Calculated properties

When Zn$_2$CaCs$_2$Se$_4$ (C2/m) is calculated with r2SCAN meta-GGA (remark: doubtful), the hole effective mass m$_h$* harmonically averaged over directions is 0.700 m_0.

When a neutral Sc-on-Y antisite ($\mathrm{Sc_{Y}}$) (site 1 of 2) in InSc$_2$Y$_3$N$_6$ (P2/m) (24-atom cell) is calculated with DFT (PBEsol), the calculated max. energy gap near E$_F$ is 0.365 eV and the calculated electronic gap between occupied and empty levels is 0.365 eV.

When Ga$_{12}$Mg(001) (Im$\bar{3}$) (3.9 Å film) is calculated with HSE06 hybrid DFT (remark: doubtful), the N(E) within ~0.2 eV of E$_F$ is 0.376 states/eV per atom.

When the (100) surface plane of okayamalite (Ca$_2$B$_2$SiO$_7$) (10.6 Å film) is calculated with DFT-LDA, the VBM depth below vacuum is 6.31 eV.

We ran r2SCAN meta-GGA on Sb on the Hg site ($\mathrm{Sb_{Hg}}$) in HgTe (F$\bar{4}$3m) (25% Sb) (remark: doubtful: two programs disagree under PBEsol) and found that its refractive index at 589 nm is 2.814 and its k at 589 nm is 2.024.

When Ga substituting for Si (site 3 of 3) in Y2Ir3Si5 (C2/c) (1 in 20) is calculated with HSE06 hybrid DFT (remark: doubtful: the cell isn't fully relaxed), the substitutional energy is 0.52 eV.

We ran HSE06 hybrid DFT on K$_2$FrH$_3$(11$\bar{2}$0) (P$\bar{3}$m1) (4.1 Å film) and found that its VBM depth below vacuum is 4.02 eV.

When Ga$_2$Ti$_5$N$_3$ (R$\bar{3}$m) is calculated with DFT (PBEsol), the enthalpy of formation is -1.46 eV atom⁻¹.

We ran DFT (PBEsol) on Sc$_3$Sb$_2$Te (C2/m) (remark: doubtful: it relaxed to a cell whose proportions differ from the given one's by over 8%) and found that its elastic Debye temperature θ$_D$ is 304.8 K.

We ran DFT (PBEsol) on the (110) surface of TiRhCoZn (F-43m) (10.4 Å film) and found that its N(E) within ~0.2 eV of E$_F$ is 0.601 states/eV per atom.

When Au$_9$Ag$_3$Pd$_2$Mg$_2$ (C2) is calculated with PET-OMat-S (machine-learned potential), the enthalpy of formation is -0.26 eV atom⁻¹.

When ZrLu$_2$O$_5$(001) (Cmcm) (5.4 Å film) is calculated with HSE06 hybrid DFT, the conduction band minimum below the vacuum level is 1.27 eV.